Simulation summary

- SiH3 on the Co/Si-terminated (100) facet of CoSi after preadsorption of 1.9 Cp rings per nm², 1.56 nm² cell: rev-vdW-DF2 nearest surface Co distance from adsorbate Si 2.27 Å, shortest Si-Si bond length at the adsorbate/surface interface 2.69 Å, nearest surface Co distance from adsorbate H 1.58 Å, longest Si-H bond length in the adsorbate 1.75 Å